Calculated properties

According to HSE06, RbGaAsH (space group P3m1) has a volume per atom of 23.1 Å^3/atom.
At the AM05 level, BaSr2CaSe4 (space group P2/m) (-3% uniaxial strain along [100]) shows a volume per atom of 30.1 Å^3/atom.
According to PBEsol, Ba₃Hf₃Sb₅P (space group Cm) has a volume per atom of 29.6 Å^3/atom.
At the PET-OMat-S (machine-learned potential) level, Sr₈N₄Se (space group F-43m) shows a volume per atom of 29.2 Å^3/atom.